Computed values

Formula	Symmetry	System	Theory	Remark	b(⁹¹Zr) (axial hf coupling, A∥ = a + 2b) [MHz]
HfZrO4	Pc	interstitial H, polar orthorhombic phase, Hf and Zr in alternate (001) planes, charge 0, spin 1/2, about C1 symmetry, nucleus: Zr with 7 O at 2.10 to 2.29 Å and 1 H at 2.56 Å, with the most spin	HSE	hardly checked against measurements for such a metal; this charge is never the stable one; the orbital term is left out, and may be large; the isotropic part lacks core polarization	-17.3
baddeleyite (zirconium oxide)	-	O-site C, charge -1, spin 1/2, on the O site with 4 Zr at a mean 2.21 Å, about C1 symmetry, nucleus: Zr with 6 O at 2.10 to 2.25 Å and 1 C at 2.24 Å, 2.24 Å from the atom with the most spin	PBEsol on HSE06 geometries	this charge is never the stable one; the isotropic part lacks core polarization	0.40
ZrSiO4	I41/amd	vacancy of Si, charge -3, spin 1/2, about Cs symmetry, nucleus: Zr with 8 O at 1.91 to 2.37 Å, 4.52 Å from the atom with the most spin	DD-PBE0 on HSE06 geometries	this charge is never the stable one; the isotropic part lacks core polarization	-0.54